Compound, Symmetry, Case, Functional, Remark, Result
Ru at the coincidence interface of Mo(110) with Al-terminated α-Al2O3(0001), -, "one solute atom per 0.77 nm², matched at 11:4 surface cells, rotated by 7.1°, Al2O3 strained by 2.4% and -3.9%", r2SCAN meta-GGA, "this method missed its lab check; an idealized interface, with no sites tried inside the Al2O3; the cell's two interfaces act on each other across the thin layer", "Rice-Wang strengthening energy per solute atom (positive = strengthening, negative = embrittling), solute remaining on the Mo surface -0.31 eV; change in work of separation per area for cleavage that leaves the solute on molybdenum -0.06 J m-2"
amorphous 1:1:2 indium-gallium-zinc oxide, -, "Zn atom (bonded to 4 O at 1.92 to 2.00 Å), defect-free, quenched sample 5", HSE06 on r2SCAN geometries, such values missed their lab check; a learned potential made the glass, ⁶⁷Zn quadrupole coupling C_Q (eQV_zz/h) 24.6 MHz
an isolated pair of neutral O and Au atoms, -, lowest electronic state found, scalar-relativistic r2SCAN, -, energy of the second-lowest electron configuration found relative to the lowest at r = 0.4 Å 0.84 eV; energy of the second-lowest electron configuration found relative to the lowest at r = 0.45 Å 0.32 eV; energy of the second-lowest electron configuration found relative to the lowest at r = 0.5 Å 0.95 eV
amorphous 5:1:3 indium-gallium-zinc oxide, -, "O atom (bonded to 1 In, 1 Ga and 1 Zn; 3.21 Å from the defect) at an O vacancy (charge 0; the missing O was bonded to 2 In, 1 Ga and 1 Zn; nearest metals Ga at 1.8 Å, In at 2.1 Å, In at 2.1 Å, Zn at 2.5 Å and Ga at 3.5 Å)", LAK on r2SCAN geometries, such values missed their lab check; a learned potential made the glass, ¹⁷O quadrupolar coupling constant C_Q 4.84 MHz
hexagonal YRh₃, P6₃/mmc, r2SCAN structure, HSE06 hybrid DFT, -, "ballistic-limit conductance per cross-sectional area, current crossing the (0001) plane 0.473 ×10¹⁵ S/m²; ballistic-limit conductance per cross-sectional area, current crossing the (101̄0) plane 0.592 ×10¹⁵ S/m²; ballistic-limit conductance per cross-sectional area, current crossing the (112̄0) plane 0.618 ×10¹⁵ S/m²; ballistic-limit conductance per cross-sectional area, current crossing the (101̄1) plane 0.595 ×10¹⁵ S/m²"
nitrogen–iodine neutral-atom pair in isolation, -, "lowest electronic state found, head-on collision, by centre-of-mass energy", scalar-relativistic LDA, not checked against measurements, apsis of the collision at 1 eV 1.505 Å; apsis of the collision at 3 eV 1.447 Å; apsis of the collision at 10 eV 1.323 Å; apsis of the collision at 30 eV 1.152 Å; apsis of the collision at 100 eV 0.915 Å; apsis of the collision at 300 eV 0.673 Å
gaseous SiMe3(vinyl), -, name: vinyltrimethylsilane, ωB97X-D3(BJ), -, shortest Si–C bond length (central atom to ligand) 1.869 Å; center-to-ligand d_max(Si–C) 1.874 Å; smallest ∠(C–Si–C) 109 degrees; maximum C–Si–C valence angle 110 degrees
H-Ge(110) surface with each top Ge atom singly terminated, -, "etch step (*Ge)(*GeH)GeF2 + F2(g) → (*Ge)GeF3 + *GeHF (F2 breaking the Ge-Ge chain bond; once the site has reacted with 1 HF), 1.36 nm² cell", HSE06-D3(BJ)//r2SCAN+rVV10 with a ωB97M-V cluster correction, not checked against measurements, reaction energy ΔE_r (product relative to isolated reactants) -5.99 eV
CH4 adsorbed on bare Ir(111), -, "coverage 0.98 per nm², intact", vdW-DF2, the same calculation in r2SCAN+rVV10 missed its lab check, "energy of adsorption, negative when adsorption is favorable -0.14 eV"
"breaking of the Si-C bond in a cluster model of SiC or SiCO, Si(OH)₃-CH₂SiH₃, by H2O in the aqueous phase", -, "no further explicit waters, etchant at 1 mol/L, direct path with no adduct", PBE0-D3(BJ)/SMD//B3LYP-D4, this method missed its lab check, "free energy of activation ΔG_act (25 °C, max. rise from reactants or any prior minimum) 196.8 kJ mol⁻¹; log10 k (Eyring, per bond, k in s⁻¹, 25 °C, pure water) -21.7"
cubic Rh, Fm3̄m, He interstitial at the (111) intrinsic stacking fault, r2SCAN meta-GGA, -, "net atomic charge of He from Bader analysis, lowest-energy site in the fault -0.09 e; nearest-neighbor distance of He at the most stable fault site 1.795 Å; Bader charge of He far from the fault -0.09 e; He nearest-neighbour distance far from the fault plane 1.79 Å; relaxation volume far from the fault 7.6 Å^3"
GaN (P63mc) with O on 1.39% of the N sites (6.1×10²⁰ cm⁻³), -, "periodic array of neutral dopants, at the undoped r2SCAN lattice, no spin-orbit coupling", LAK on r2SCAN geometries, the same calculation in HSE06 missed its lab check, Fermi level position above the VBM 3.530 eV; increase in the optical absorption threshold energy 0.952 eV; conduction-electron optical mass m_opt 0.381 m0; unscreened plasma frequency 1.49 eV
*CH₃Br → *CH₃ + *Br over Mo(110), -, -, r2SCAN+rVV10//rev-vdW-DF2, the same calculation in rev-vdW-DF2 missed its lab check, "activation energy from the adsorbed reactant 0.38 eV; E_a,app (from the gas-phase reactant) -0.64 eV"
tetragonal Ca₅Hg₃, I4/mcm, r2SCAN structure, r2SCAN+SOC, -, "ballistic-limit conductance per cross-sectional area, current crossing the (001) plane 0.232 ×10¹⁵ S/m²; ballistic-limit conductance per cross-sectional area, current crossing the (100) plane 0.216 ×10¹⁵ S/m²; ballistic-limit conductance per cross-sectional area, current crossing the (110) plane 0.229 ×10¹⁵ S/m²; ballistic-limit conductance per cross-sectional area, current crossing the (101) plane 0.235 ×10¹⁵ S/m²; ballistic-limit conductance per cross-sectional area, current crossing the (111) plane 0.238 ×10¹⁵ S/m²"
"Si0.5Ge0.5(100)-(2×1), with one F on each dimer atom", -, "etch step (*Si)GeF3 + *Si-F → *Si + *Si + GeF4(g) (GeF4 leaving, with a neighbour's F; once the site has reacted with 2 F2), at a site where one Ge atom starts bonded to F at 1.70, F at 1.74, F at 1.75, Si at 2.38 Å, 1.22 nm² cell", HSE06-D3(BJ)//r2SCAN+rVV10, r2SCAN+rVV10 missed its lab check on barriers; a higher saddle may lie on the way; a lower path may exist; one random arrangement of the alloy; other bonds change too; the saddle covers only a later part of the step, "activation barrier 2.48 eV; overall energy barrier, desorption included (largest energy rise from any state to any later state) 2.48 eV"
amorphous InGaO_x (In/Ga = 3/1), -, "In atom (bonded to 6 O; 3.55 Å from the defect) at an O vacancy (charge +2; the missing O was bonded to 1 In and 2 Ga; nearest metals Ga at 2.1 Å, In at 2.3 Å, Ga at 2.8 Å, In at 3.4 Å and Ga at 3.4 Å)", r2SCAN meta-GGA, "not checked against measurements; a learned potential made the glass; includes a lasting rearrangement of the glass; without the cell's charged background, about 0.2 eV higher per unit of positive charge; with the core hole its sign may differ", "initial-state ΔBE(In 1s) vs. the In mean in the defect-free film 0.58 eV; ΔE_B(In 1s, initial state) with respect to the same site in the defect-free cell 0.02 eV"